First-principles data

We ran BLYP on Ni2AuSn2 in #156 (under 12 GPa pressure) and found that its cell volume per atom is 17 Å³/atom. We ran MACE-MPA-0 (machine-learned potential) on Ba2SrCu3O6 in #12 and found that its cell volume per atom is 15 Å³/atom. We ran PBEsol on In2Ga2SeS3 in #6 and found that its orientationally averaged effective hole mass (harmonic average) is 0.550 m_0, its highest zone-center phonon frequency of the computed cell is 393.9 cm-1 and its enthalpy of mixing ΔH_mix from the P21/m end members InGaS2 and InGaSe2 is 6.083 meV atom⁻¹. When CV2 in #164 is calculated with MS-B86bl (remark: doubtful), the average Fermi velocity is 2.261 10⁵ m/s. When LaPdCu2 in #160 is calculated with optB88-vdW, the formation enthalpy is -0.4 eV/atom. We ran PBEsol on Sc3In2N5 in #71 and found that its Voigt–Reuss–Hill shear modulus is 122.1 GPa, its Young's modulus E in the Hill approximation is 304.2 GPa, its Poisson's ratio (Hill) is 0.246, its vL (polycrystal) is 7.664 km s⁻¹ and its transverse acoustic velocity vT in polycrystalline form is 4.449 km s⁻¹. When WMnAl in I4mm is calculated with PBEsol, the lowest Γ-point phonon frequency excluding acoustic modes (imaginary reported as negative) is 221.5 cm-1. We ran PBEsol on EuGe2-type barium disilicide (+5.4% [0001]/[1-100] shear strain) and found that its intrinsic resistivity at 300 K is 28 μΩ·cm.